DFT results

InGa4As5 in I-4m2
functional: PET-OMat-S+D3(BJ) (machine-learned potential)
formation energy: -0.25 eV/atom

GaAl2P2As in P3m1, -1% axial strain in the [11-20] direction
functional: r²SCAN
E(ε) − E(0): 0.920 meV atom⁻¹
tension-positive uniaxial stress: -1.359 GPa

Sc2CS in R-3m, cell parameters taken from Sc2NS
functional: HSE
calculated band-gap energy: 0.00 eV

Tl2CdF4 in I4/mmm
functional: r²SCAN
average electron effective mass: 0.55 mₑ

AuPt3 in Pmmm
functional: r²SCAN
mean atomic volume: 15.8 Å³/atom

Al3BN2P2 in P-4m2
functional: rev-vdW-DF2
wavenumber of the lowest-lying optical phonon at the Brillouin zone centre (negative if imaginary): 175.8 1/cm

CaMg2AsBi in P3m1
functional: HSE
calculated direct band gap: 1.179 eV

fluorite-type PtSn2 in Fm-3m, +1% biaxial strain in the (111) plane
functional: GGA-PBEsol
wavenumber of the lowest-lying optical phonon at the Brillouin zone centre (negative if imaginary): 123.8 1/cm

Sc2TiZn6 in P6/mmm
functional: r²SCAN
average DOS within approximately ±0.2 eV of the Fermi level: 0.517 states/eV per atom
spin polarisation in the vicinity of the Fermi level: 8.18 %
highest spin magnetic moment among all atomic sites: 0.927 Bohr magnetons

fluorite-type PtGa2 in Fm-3m, uniaxial strain ∥ [001]: +2%, transverse dimensions constant
functional: GGA-PBEsol
remark: without LO-TO splitting
highest optical phonon frequency at Γ: 166 1/cm

CdHg4Se3Te2 in Imm2, +0.8% biaxial strain in the (001) plane
functional: SOGGA
wavenumber of the lowest-lying optical phonon at the Brillouin zone centre (negative if imaginary): 16.76 1/cm

Al4NAs3 in Amm2, (010) in-plane biaxial strain of +3%
functional: GFN1-xTB (tight binding)
remark: doubtful: it relaxed to a cell whose proportions differ from the given one's by over 8%; without LO-TO splitting
highest optical phonon frequency at Γ: 451 1/cm

KNa2Au3SbAs in R3m
functional: PET-OMAD-S (machine-learned potential)
bulk modulus: 31 GPa

Mg2SeTe in P4/mmm
functional: vdW-DF2
elastic modulus C13: 26.58 GPa
elastic modulus C33: 81.54 GPa
elastic modulus C44: 34.32 GPa
VRH Poisson's ratio: 0.217
aggregate compressional wave velocity V_P: 4.558 km/s
transverse wave speed c_T in a polycrystalline solid: 2.741 km/s

LuBiO4 in P2/c
functional: AM05
remark: doubtful
formation energy: -1.97 eV/atom

calcite-type GaBO3
functional: GGA-PBEsol
formation energy: -2.23 eV/atom